First-principles data

PtAu(10-10) (No. 166), 5.7-Å-thick slab
functional: PBEsol
average nearest-neighbor distance: 2.702 Å
extent of the slab's atomic coordinates along the surface normal: 4.599 Å
minimum interatomic distance: 2.620 Å

ordered InP₀.₆As₀.₄(100) (No. 44), 8.6-Å-thick slab
functional: PET-OMat-S (machine-learned potential)
surface energy γ: 0.5 J/m2

ordered Hg₀.₅Zn₀.₅Te(11-20) (No. 160), 11.1-Å-thick slab
functional: Stillinger-Weber (force field)
surface energy γ: 0.5 J/m2

tetragonal SrC2 (I4/mmm), (110) surface, 11.6 Å film
functional: PBE
ionization potential (IP): 4.6 eV

LiSi₂N₃(110) (No. 36), 13.8-Å-thick slab
functional: PBEsol
E_vac − E_CBM: 1.9 eV

ordered GaSe₀.₆₂₅S₀.₃₇₅ (No. 8), sheet, 2-layer slab
functional: HSE06@PBE
remark: doubtful
E_vac − E_CBM: 3.6 eV

Hf₆C₅ (No. 12)
functional: PBE
cell parameter a: 5.700 Å
b-axis lattice constant: 9.851 Å
lattice parameter c: 5.701 Å
calculated density: 12.45 g/cc
average nearest-neighbor distance: 2.247 Å
conventional unit cell angle β: 109.5 °

t-zirconium oxide(100), 7.2-Å-thick slab
functional: PBE
E_vac − E_CBM: 2.3 eV
expt.: ZrO2 (phase not stated): electron affinity 2.4 eV